DFT results

We ran r²SCAN+SOC on Ta$_2$Mo (I4/mmm) and found that its density of states within about 0.2 eV of the Fermi level is 0.919 states/eV per atom and its mean Fermi velocity is 4.818 10⁵ m/s.